Computed values

According to r2SCAN-D4//ωB97X-D3(BJ), the gas-phase dissociation P(NH2)(NHtBu)2 → P(NH2)(NHtBu) + NHtBu (remark: not checked against measurements) has a bond dissociation energy at 0 K of 2.94 eV. According to CCSD(T)//ωB97X-D3(BJ), the gas-phase dissociation Sn(allyl)Me3 → Sn(allyl)Me2 + CH3 (remark: not checked against measurements) has a bond dissociation energy at 0 K of 2.96 eV. According to CCSD(T)//ωB97X-D3(BJ), the gas-phase dissociation AlCl2(dmp) → AlCl2 + dmp (dmp: 3-dimethylaminopropyl) (remark: not checked against measurements) has a bond dissociation energy at 0 K of 4.85 eV. At the r2SCAN-D4//ωB97X-D3(BJ) level, the gas-phase dissociation Co(CO)(NO)(PMe3) → Co(CO)(PMe3) + NO (remark: not checked against measurements) shows a bond dissociation energy at 0 K of 2.58 eV. At the PBE0-D3(BJ)//ωB97X-D3(BJ) level, the gas-phase dissociation P(iPr)3 → P(iPr)2 + iPr (remark: not checked against measurements) shows a bond dissociation energy at 0 K of 2.61 eV. At the CCSD(T)//ωB97X-D3(BJ) level, the gas-phase dissociation PMe2(OtBu) → PMe2 + OtBu (remark: not checked against measurements) shows a bond dissociation energy at 0 K of 3.74 eV. At the B2GP-PLYP-D3(BJ)//ωB97X-D3(BJ) level, the gas-phase dissociation MnCp(C2H4)(CO)2 → MnCp(C2H4)(CO) + CO (remark: not checked against measurements; the double hybrid and the other functionals disagree; a ground state's spin is unsure; spin-contaminated) shows a bond dissociation energy at 0 K of 2.89 eV. According to ωB97M-V//ωB97X-D3(BJ), the gas-phase dissociation BH(tBu)2 → BH(tBu) + tBu (remark: not checked against measurements) has a bond dissociation energy at 0 K of 4.03 eV. At the B2GP-PLYP-D3(BJ)//ωB97X-D3(BJ) level, the gas-phase dissociation AsCl2(NiPr2) → AsCl2 + NiPr2 (remark: not checked against measurements) shows a bond dissociation energy at 0 K of 2.61 eV. According to ωB97M-V//ωB97X-D3(BJ), the gas-phase dissociation CoCp(CO)(OH2) → CoCp(OH2) + CO (remark: not checked against measurements; a ground state's spin is unsure) has a bond dissociation energy at 0 K of 1.25 eV. According to B2GP-PLYP-D3(BJ)//ωB97X-D3(BJ), the gas-phase dissociation CrO2(OH)(OtBu) → CrO(OH)(OtBu) + O (remark: not checked against measurements; the double hybrid and the other functionals disagree; spin-contaminated) has a bond dissociation energy at 0 K of 6.18 eV. According to PBE0-D3(BJ)//ωB97X-D3(BJ), the gas-phase dissociation V(OH)(OEt)3 → V(OH)(OEt)2 + OEt (remark: not checked against measurements; a structure keeps a stray imaginary mode) has a bond dissociation energy at 0 K of 3.31 eV. At the CCSD(T)//ωB97X-D3(BJ) level, the gas-phase dissociation SeMePh → SeMe + Ph (remark: not checked against measurements) shows a bond dissociation energy at 0 K of 3.18 eV. According to PBE0-D3(BJ)//ωB97X-D3(BJ), the reaction Nb(CF₃)Cl₄(g) → Nb(CF₃)Cl₃(g) + Cl(g) (remark: not checked against measurements) has a bond dissociation energy at 0 K of 3.09 eV. According to CCSD(T)//ωB97X-D3(BJ), the gas-phase dissociation Sn(vinyl)3 → Sn(vinyl)2 + C2H3 (remark: not checked against measurements) has a bond dissociation energy at 0 K of 1.87 eV. At the PBE0-D3(BJ)//ωB97X-D3(BJ) level, the gas-phase dissociation Ta(CH2SiMe3)Cl4 → Ta(CH2SiMe3)Cl3 + Cl (remark: not checked against measurements) shows a bond dissociation energy at 0 K of 3.92 eV. According to ωB97M-V//ωB97X-D3(BJ), the gas-phase dissociation Pt(MeCp)Me2(NH2) → PtMe2(NH2) + MeCp (remark: not checked against measurements) has a bond dissociation energy at 0 K of 2.58 eV. According to ωB97M-V//ωB97X-D3(BJ), the gas-phase dissociation WHEt5 → WHEt4 + C2H5 (remark: not checked against measurements) has a bond dissociation energy at 0 K of 1.49 eV. At the CCSD(T)//ωB97X-D3(BJ) level, the gas-phase dissociation TaCl4(NHMe) → TaCl4 + NHMe (remark: not checked against measurements) shows a bond dissociation energy at 0 K of 3.53 eV. At the PBE0-D3(BJ)//ωB97X-D3(BJ) level, the gas-phase dissociation CoFCl(tmeda) → CoFCl + tmeda (tmeda: tetramethylethylenediamine) (remark: not checked against measurements) shows a bond dissociation energy at 0 K of 2.24 eV. At the PBE0-D3(BJ)//ωB97X-D3(BJ) level, the gas-phase dissociation SbCl3(SMe2) → SbCl2(SMe2) + Cl (remark: not checked against measurements) shows a bond dissociation energy at 0 K of 3.43 eV. According to ωB97M-V//ωB97X-D3(BJ), the gas-phase dissociation MnEt(CO)4 → Mn(CO)4 + C2H5 (remark: not checked against measurements; a ground state's spin is unsure) has a bond dissociation energy at 0 K of 2.68 eV. At the CCSD(T)//ωB97X-D3(BJ) level, the gas-phase dissociation nacnac → CH3NCCHC(CH3)NCH3 + CH3 (parent molecule: the neutral radical of the N,N'-dimethyl-2,4-pentanediiminato ligand) (remark: not checked against measurements) shows a bond dissociation energy at 0 K of 1.67 eV. According to PBE0-D3(BJ)//ωB97X-D3(BJ), the gas-phase dissociation TeH(NHtBu) → TeH + NHtBu (remark: not checked against measurements) has a bond dissociation energy at 0 K of 1.90 eV.